According to hybrid DFT (HSE06), Ca$_4$YSbTe$_4$ [I4/m] has a calculated smallest direct gap of 1.78 eV and a calculated E$_g$ (with SOC) of 1.09 eV.